Simulation summary

Within PBE0-D4//rev-vdW-DF2, solid W(C5H5)(CF3)(CO)3 (CF3 has SMILES F[C-](F)F) (molecular crystal, space group P1, 1 formula unit per primitive cell, hypothetical packing copied from the Mo analogue) (remark: the same calculation in rev-vdW-DF2 missed its lab check on differences between like compounds) is found to have a static sublimation energy without vibrational contributions of 93.0 kJ/mol, an enthalpy of sublimation at 298 K of 88.0 kJ/mol and a D4 contribution to ΔE_sub (static) of 82.4 kJ/mol.
Within r²SCAN+rVV10//rev-vdW-DF2, the sublimation 1/3 Sn3(Me)6S3(s) → SnC2H6S(g) (molecular crystal, space group P43212, 4 formula units per primitive cell) (remark: the same calculation in rev-vdW-DF2 missed its lab check on differences between like compounds) is found to have a static sublimation energy without vibrational contributions of 224.3 kJ/mol and a ΔH_sub(298 K) estimated as ΔE_static − 2RT of 219.4 kJ/mol.
Within r²SCAN+rVV10//rev-vdW-DF2, the sublimation Ta2I10(s) → Ta2I10(g) (molecular crystal, space group P-1, 1 formula unit per primitive cell, hypothetical packing copied from the Nb analogue) (remark: the same calculation in rev-vdW-DF2 missed its lab check on differences between like compounds) is found to have a static sublimation energy without vibrational contributions of 189.2 kJ/mol and an enthalpy of sublimation at 298 K of 184.2 kJ/mol.
Co(C5H5)2 in the solid state (molecular crystal, space group P21/c, 2 formula units per primitive cell, hypothetical packing copied from the Fe analogue) was studied in r²SCAN-D4//rev-vdW-DF2 (remark: the same calculation in rev-vdW-DF2 missed its lab check on differences between like compounds), where its static sublimation energy without vibrational contributions equals 75.4 kJ/mol, its enthalpy of sublimation at 298 K equals 69.8 kJ/mol and its D4 contribution to ΔE_sub (static) equals 47.1 kJ/mol.